Calculated properties

PBEsol run on tetragonal AgK5O2Po (No. 123) (remark: without LO-TO splitting) finished: highest phonon wavenumber at q = 0 (without LO–TO splitting) = 531 cm-1
PET-MAD-S 1.6 (machine-learned potential) run on W2TiSiC4 (P3m1) (remark: without LO-TO splitting) finished: highest phonon wavenumber at q = 0 (without LO–TO splitting) = 767 cm-1
r²SCAN run on monoclinic Zn2Si2As3Sb (No. 5) (remark: without LO-TO splitting) finished: highest phonon wavenumber at q = 0 (without LO–TO splitting) = 385 cm-1
GFN1-xTB (tight binding) run on trigonal CdPb5SeTe5 (No. 156) (remark: without LO-TO splitting) finished: highest phonon wavenumber at q = 0 (without LO–TO splitting) = 170 cm-1